DFT results

r2SCAN gives rutile germanium oxide(001) surface (space group P4$_{2}$/mnm) (7.2 Å thin film) an ionization potential (IP) of 7.32 eV.
LDA predicts that Li$_{2}$TaSbN$_{4}$(010) surface (space group C2/m) (7.7 Å thin film) has a mean NN distance of 2.030 angstrom, an extent of the slab's atomic coordinates along the surface normal of 6.234 angstrom and a separation of the closest pair of atoms of 1.936 angstrom.